BEEF-vdW on rev-vdW-DF2 geometries gives an ordered monolayer of C6H6O (R-OH → RO* + ½ H2, R = phenyl) on clean Rh(111) single-crystal surface (remark: this kind of calculation missed its lab check; at one density or more, a ring has leant over, and binds through its carbons) a packing density with the lowest energy per molecule (out of 3.22, 4.02 and 4.6) of 4.02 molecules/nm².